Calculated properties

the gas-phase reaction Be(OiPr)2 → BeH(OiPr) + Me2CO was studied in transition-state theory on ωB97M-V//PBE0-D3(BJ) (remark: not checked against measurements; the saddle lies below the separated products), where its base-10 logarithm of the high-pressure limiting rate constant (in s⁻¹) at 200 °C equals -4.7, its base-10 logarithm of the high-pressure limiting rate constant (in s⁻¹) at 300 °C equals -1.5 and its base-10 logarithm of the high-pressure limiting rate constant (in s⁻¹) at 400 °C equals 0.7.